Simulation summary

bare Mo(110), surface Mo atom (bonded to 10 Mo, and to 2 F of the adsorbate; 0.1 Å above the adsorbate-free surface's top heavy atom) beside reacted F2 (split into 2 × F (on Mo)), coverage 0.89 per nm²
functional: PBEsol ΔSCF on r²SCAN+rVV10 geometries
remark: its lab check passed, but had no case like this; other products may be lower
Mo 3d5/2 BE (vs. EF, one-point calibration to experiment): 228.01 eV
Mo 3d5/2 CLS relative to the substrate component: 0.12 eV

(0001) face of low quartz (α-SiO₂), terminated by geminal silanols at 9.7 per nm², Mo atom (bonded to O and 4 Cl, and to O of the surface) of intact adsorbed MoOCl4, θ = 0.70 nm⁻²
functional: r²SCAN ΔSCF on r²SCAN+rVV10 geometries
remark: its lab check passed, but had no case like this; its calibration, in a metal, may not carry over; less sure, as electrons probably drifted into a level that the hole pulls down; functionals disagree widely; less sure for a transition metal in a compound
Mo 3d5/2 core-electron binding energy (CEBE) from the adsorbate-free substrate's vacuum level on a scale anchored to one measured line: 239.28 eV

bare Ru(0001), Mo atom (in MoO2; bonded to 2 O, and to 2 Ru of the surface) of the adsorbed product of the step MoO2Cl* → MoO2* + Cl* (earlier: MoO2Cl2 dissociates at its bond to Cl), coverage 0.99 per nm²
functional: PBEsol ΔSCF on r²SCAN+rVV10 geometries
remark: its lab check passed, but had no case like this; its calibration, in a metal, may not carry over; the product may have lower forms; less sure for a transition metal in a compound
Mo 3d5/2 BE (vs. EF, one-point calibration to experiment): 228.57 eV

surface-hydroxylated m-ZrO₂(-111) (4.5 OH_br/nm²), Mo atom (bonded to 2 O and 2 Cl, and to 2 O of the surface) of intact adsorbed MoO2Cl2, θ = 0.75 nm⁻²
functional: PBEsol ΔSCF on r²SCAN+rVV10 geometries
remark: its lab check passed, but had no case like this; its calibration, in a metal, may not carry over; a bond of the surface opens; less sure, as electrons probably drifted into a level that the hole pulls down; functionals disagree widely; less sure for a transition metal in a compound
Mo 3d5/2 core-electron binding energy (CEBE) from the adsorbate-free substrate's vacuum level on a scale anchored to one measured line: 236.87 eV

GaN(10-10) (clean surface), Mo atom (in Cl2MoO2; bonded to 2 O and 2 Cl, and to N of the surface) of reacted MoO2Cl2 (split into ClMoO2 (on Ga and N) and Cl (on Ga)), θ = 1.01 nm⁻²
functional: HSE06 ΔSCF on r²SCAN+rVV10 geometries
remark: its lab check passed, but had no case like this; its calibration, in a metal, may not carry over; other products may be lower; less sure, as electrons probably drifted into a level that the hole pulls down; functionals disagree widely; less sure for a transition metal in a compound
Mo 3d5/2 core-electron binding energy (CEBE) from the adsorbate-free substrate's vacuum level on a scale anchored to one measured line: 237.54 eV

clean (100) surface of germanium with p(2×2) ordering of buckled dimers, Mo atom (in C5MoO5; bonded to 5 C, and to 2 Ge of the surface) of reacted Mo(CO)6 (split into C5MoO5 (on Ge) and CO (on Ge)), θ = 0.78 nm⁻²
functional: r²SCAN ΔSCF on r²SCAN+rVV10 geometries
remark: its lab check passed, but had no case like this; its calibration, in a metal, may not carry over; other products may be lower; less sure for a transition metal in a compound
Mo 3d5/2 core-electron binding energy (CEBE) from the adsorbate-free substrate's vacuum level on a scale anchored to one measured line: 233.08 eV